First-principles data

[LDA (VWN)] intermetallic LaPt4Zn (Cmmm): average DOS within approximately ±0.2 eV of the Fermi level = 0.422 states/eV per atom